bare Ru(0001) surface, surface Ru atom (bonded to 9 Ru, and to 2 C of the adsorbate; level with the adsorbate-free surface's top heavy atom) beside intact adsorbed benzotriazole, coverage = 0.99/nm2 by r2SCAN+rVV10 -> shortest bond length Ru-Ru 2.59 Å, longest bond length Ru-Ru 2.73 Å, shortest bond length Ru-C (to the adsorbate) 2.25 Å, longest bond length Ru-C (to the adsorbate) 2.32 Å